{"formula": "MgIn10Se10S6", "sg": "R-3m", "xc": "r²SCAN+rVV10", "magnetic moment [μB/atom]": 0.0}
{"formula": "Pb4CdTe5", "sg": "I4/m", "xc": "r²SCAN+rVV10", "magnetic moment [μB/atom]": 0.0}